ScTaFe4 (space group P-6m2), (20-23) surface
functional: r²SCAN
surface energy: 2.58 J m-2

ZrNbGaGe3 (space group C2), (10-1) face
functional: r²SCAN
surface energy: 1.52 J m-2

L12 Ni3Pt, element: Pt
functional: r²SCAN
specific surface energy of the easiest face in its most favourable termination: 1.78 J m-2
WF of the most easily formed facet in its most stable termination: 5.10 eV
proportion of platinum on the lowest-energy crystal face as viewed from above: 51 %

Zr2TiSi4SbSe (space group Amm2)
functional: r²SCAN
mean atomic volume: 17.6 Å^3/atom

PbIn2S4 (space group Pnma)
functional: r²SCAN+rVV10
net spin moment: 0.00 Bohr magnetons per atom

Sn2GeO6 (space group Pbcn)
functional: r²SCAN
computed VBM–CBM gap: 2.09 eV

CuHgBeAlTe4 (space group P2221), (210) face
functional: r²SCAN+rVV10
E_vac − E_VBM: 5.06 eV

CaAl2C2 (space group P-3m1)
functional: r²SCAN
formation energy from the elements: -0.36 eV/atom